Computed values

Q: What does r2SCAN+rVV10 give for GePb₃C₃Sn in Pmm2?
A: The electronic DOS in a window of about ±0.2 eV centered on the Fermi energy is 0.154 states/eV per atom.

Q: What does HSE06 give for MoTaZrSi₆ in P2?
A: The electronic DOS in a window of about ±0.2 eV centered on the Fermi energy is 0.235 states/eV per atom.

Q: What does LDA give for trigonal BaSi2 in P-3m1?
A: The electronic DOS in a window of about ±0.2 eV centered on the Fermi energy is 0.370 states/eV per atom and the Fermi velocity averaged over the Fermi surface is 5.916 10⁵ m/s.

Q: What does AM05 give for diyttrium carbide in Cmcm?
A: The electronic DOS in a window of about ±0.2 eV centered on the Fermi energy is 0.944 states/eV per atom.

Task: estimate the vdW-DF-C09 result for Cu7In in Fm-3m.
Answer: electronic DOS in a window of about ±0.2 eV centered on the Fermi energy 0.234 states/eV per atom

Q: What does r2SCAN give for MgPd2In3 in P6/mmm?
A: The electronic DOS in a window of about ±0.2 eV centered on the Fermi energy is 0.343 states/eV per atom.

Q: What does PBEsol give for Cu₂ZnY₃ in P4/mmm?
A: The electronic DOS in a window of about ±0.2 eV centered on the Fermi energy is 0.696 states/eV per atom, the Voigt–Reuss–Hill shear modulus is 37.87 GPa, the VRH Young's modulus is 97.17 GPa, the C11 is 117.4 GPa, the C12 is 53.73 GPa and the C13 is 53.59 GPa.

Task: estimate the PBEsol result for NiFeLa₂O₆ in R-3.
Answer: electronic DOS in a window of about ±0.2 eV centered on the Fermi energy 0.471 states/eV per atom, degree of spin polarisation around EF -96.07 %, Voigt–Reuss–Hill shear modulus 39.99 GPa, VRH Young's modulus 112.0 GPa, C11 246.3 GPa and C12 180.2 GPa

Q: What does HSE06 give for IrMoNbTi in F-43m?
A: The electronic DOS in a window of about ±0.2 eV centered on the Fermi energy is 0.213 states/eV per atom, the Fermi velocity averaged over the Fermi surface is 4.088 10⁵ m/s, the Voigt–Reuss–Hill shear modulus is 120.8 GPa, the VRH Young's modulus is 312.2 GPa, the C11 is 478.6 GPa and the C12 is 135.7 GPa.

Task: estimate the r2SCAN+SOC result for Rh₂B in Pnnm.
Answer: electronic DOS in a window of about ±0.2 eV centered on the Fermi energy 0.788 states/eV per atom

Q: What does mBEEF give for Au₃Ni in P4/mmm (biaxial ε∥ = -3%, (001) plane)?
A: The electronic DOS in a window of about ±0.2 eV centered on the Fermi energy is 0.636 states/eV per atom and the Fermi velocity averaged over the Fermi surface is 4.909 10⁵ m/s.

Task: estimate the HISS result for NiLaSi₂ in R-3m (lattice parameters set to SrNiSi₂ values).
Answer: electronic DOS in a window of about ±0.2 eV centered on the Fermi energy 0.304 states/eV per atom and Fermi velocity averaged over the Fermi surface 7.344 10⁵ m/s

Q: What does HSE06 give for AlCo3Ge2 in P6/mmm (on the lattice of SnCo3Ge2)?
A: The electronic DOS in a window of about ±0.2 eV centered on the Fermi energy is 0.236 states/eV per atom, the degree of spin polarisation around EF is -15.32 % and the maximum local spin moment is 0.635 μB.

Q: What does WC give for ScMo5 in C2/m (+0.75% biaxial strain in the (001) plane)?
A: The electronic DOS in a window of about ±0.2 eV centered on the Fermi energy is 0.681 states/eV per atom, the strain energy Es is 2.250 meV per atom and the mean in-plane stress σ∥ (positive = tensile) is 2.982 GPa.

Task: estimate the PBEsol result for RhV₅Si₂ in P-4m2.
Answer: electronic DOS in a window of about ±0.2 eV centered on the Fermi energy 0.685 states/eV per atom, Voigt–Reuss–Hill shear modulus 127.6 GPa, VRH Young's modulus 321.7 GPa, C11 386.4 GPa, C12 149.8 GPa and C13 122.2 GPa

Q: What does N12 give for VTiTaSi₆ in Fmm2?
A: The electronic DOS in a window of about ±0.2 eV centered on the Fermi energy is 0.461 states/eV per atom.